DFT results

rev-vdW-DF2 gives Nb_W with adjacent adsorbed H in monolayer 2H-WS₂ without substrate a most stable charge state for EF at midgap of 0.00 e.